Within r2SCAN+rVV10, a neutral S atom on Si's site in clean As-terminated Si(001)-(2×1) (surface supercell of 2.36 nm²) (remark: includes a rearrangement of the surface) is found to have a mean S–host bond distance with S in the 2nd atomic layer of 2.22 Å, an average length of the S–host bonds in the third atomic layer, in the trough between dimer rows of 2.31 Å and a mean S–host bond length in the third atomic layer (under a dimer row) of 2.27 Å.